Computed values

Formula; Symmetry; System; Functional; Remark; Substitution energy [eV]
L21 AlFeCo2; -; germanium incorporated on the iron sublattice (GeFe), 1 of 8 replaced; DFT-LDA; doubtful: it includes the strain energy of another functional's geometry; -0.49
Ag11Sr3; C2/m, monoclinic; lanthanum incorporated on the strontium sublattice (LaSr) (16-fold site), 1 of 6 replaced; GGA-PBEsol; -; -0.16
YCuIn; P31m; Au substituting for Cu (next to 3 In and 6 Y), 1 in 9; HSE; -; -1.16
Zn2Al7; P-31m; Cd substituting for Zn, 1 in 6; rev-vdW-DF2; doubtful: it includes the strain energy of another functional's geometry; 0.40
AlB3P4; R3m, rhombohedral; antimony incorporated on the phosphorus sublattice (SbP) (site 3 of 4), 1 of 16 replaced; mBEEF; doubtful: it includes the strain energy of another functional's geometry; 2.74
CuSeO4; C2/c; Ta substituting for Se, 1 in 6; GGA-PBEsol; -; -5.69
copper antimony disulfide (CuSbS2); P-1, triclinic; nickel incorporated on the copper sublattice (NiCu) (2-fold site), 1 of 8 replaced; HSE; doubtful: it includes the strain energy of another functional's geometry; -0.19
Zn5MgSSe5; Cm, monoclinic; lithium incorporated on the zinc sublattice (LiZn) (site 1 of 5), 1 of 15 replaced; r2SCAN+D3(BJ); doubtful: it includes the strain energy of another functional's geometry; 0.33
Zn4Cd4S7Se; P3m1, trigonal; indium incorporated on the zinc sublattice (InZn) (site 3 of 4), 1 of 12 replaced; MS1; doubtful: it includes the strain energy of another functional's geometry; 1.26
Ba2TiRuO6; I4/mmm; La substituting for Ba, 1 in 6; r2SCAN+rVV10; doubtful: it includes the strain energy of another functional's geometry; -1.80
Zr5Si3; P-31m, trigonal; germanium incorporated on the silicon sublattice (GeSi), 1 of 18 replaced; r2SCAN+SOC; doubtful: it includes the strain energy of another functional's geometry; -0.02
AuPtTi6; Pm-3, cubic; copper incorporated on the gold sublattice (CuAu), 1 of 4 replaced; r²SCAN; -; 1.42
Al16Pt7Ti6; Fm-3m, cubic; nickel incorporated on the platinum sublattice (NiPt) (site 1 of 2), 1 of 7 replaced; SCAN; doubtful: it includes the strain energy of another functional's geometry; 1.67
fluorite-type Sn2Pt; -; ruthenium incorporated on the tin sublattice (RuSn), 1 of 16 replaced; r2SCAN+rVV10+SOC; doubtful; 1.77
Co2HfSi2; I4/mmm; Y substituting for Hf, 1 in 5; r²SCAN; -; -0.22
L12 titanium trialuminide; Pm-3m, cubic; tin incorporated on the aluminum sublattice (SnAl), 1 of 24 replaced; r2SCAN+rVV10; doubtful: it includes the strain energy of another functional's geometry; 1.15